Formula, Space group, Case, Theory, Remark, Result
hexagonal AgCaAs, "P6̄m2, #187", -, r2SCAN, -, density of states within about 0.2 eV of the Fermi level 0.179 states/eV per atom; mean Fermi velocity 3.930 10⁵ m/s; shear modulus (Hill average) 25.81 GPa; Young's modulus (Hill average) 67.73 GPa; elastic constant C11 131.7 GPa; elastic constant C12 75.22 GPa
cubic AlVIr₂, "Fm3̄m, #225", -, MVS, -, density of states within about 0.2 eV of the Fermi level 1.043 states/eV per atom; mean Fermi velocity 1.649 10⁵ m/s; spin polarisation near the Fermi level 100 %; largest spin moment on one atom 1.389 μB
cubic Cu₃AsSe₄, "P4̄3m, #215", -, r2SCAN, -, density of states within about 0.2 eV of the Fermi level 0.372 states/eV per atom
monoclinic Pt₆Ru₂Cr, "C2/m, #12", -, r2SCAN+rVV10, not the ground state; doubtful, density of states within about 0.2 eV of the Fermi level 1.089 states/eV per atom; spin polarisation near the Fermi level 11.25 %; largest spin moment on one atom 3.009 μB
orthorhombic MoP₂, "Cmc2₁, #36", -, AM05, -, density of states within about 0.2 eV of the Fermi level 0.173 states/eV per atom
rhombohedral Sb₂Te₃, "R3̄m, #166", -1.5% biaxial strain in the (10-10) plane, LDA, -, density of states within about 0.2 eV of the Fermi level 0.321 states/eV per atom
trigonal Pt₃TeSSe₄, "P3m1, #156", -, r2SCAN, -, density of states within about 0.2 eV of the Fermi level 0.213 states/eV per atom
orthorhombic Al₂CoPd₆, "Fmmm, #69", -, HSE06, not the ground state, density of states within about 0.2 eV of the Fermi level 0.228 states/eV per atom; spin polarisation near the Fermi level 8.27 %; largest spin moment on one atom 2.503 μB
Ru3Ir2Ni2, R-3m, -, PBEsol, -, density of states within about 0.2 eV of the Fermi level 1.259 states/eV per atom
Y2Ni4AlSi3, P-4m2, +1.6% biaxial strain in the (001) plane, LDA, doubtful, density of states within about 0.2 eV of the Fermi level 0.527 states/eV per atom
trigonal Mo₄Ti₅, "P3̄m1, #164", +1.2% biaxial strain in the (10-10) plane, PBEsol, -, "density of states within about 0.2 eV of the Fermi level 1.252 states/eV per atom; energy relative to the unstrained cell 2.396 meV/atom; mean in-plane stress, positive in tension 2.088 GPa"
tetragonal Al₅CoHf, "P4/mmm, #123", -, LDA, -, density of states within about 0.2 eV of the Fermi level 0.339 states/eV per atom
Hg2CuTi-type CoMn₂Ge, -, -2.25% biaxial strain in the (001) plane, r2SCAN, "doubtful: the run may have ended in a false, metastable or unconverged electronic or spin state", density of states within about 0.2 eV of the Fermi level 0.481 states/eV per atom; mean Fermi velocity 4.170 10⁵ m/s; spin polarisation near the Fermi level -21.87 %; largest spin moment on one atom 3.805 μB; orbital moment of the most magnetic element 0.012 μB; energy relative to the unstrained cell 0.612 meV/atom
trigonal Al₃CuSc₂, "P3m1, #156", -, N12, -, density of states within about 0.2 eV of the Fermi level 0.621 states/eV per atom
MoCo, R-3m, -, N12, not the ground state, density of states within about 0.2 eV of the Fermi level 1.243 states/eV per atom; mean Fermi velocity 4.210 10⁵ m/s; spin polarisation near the Fermi level -3.61 %; largest spin moment on one atom 0.312 μB
rhombohedral Na₆BaAs, "R3̄m, #166", -, r2SCAN, -, density of states within about 0.2 eV of the Fermi level 0.472 states/eV per atom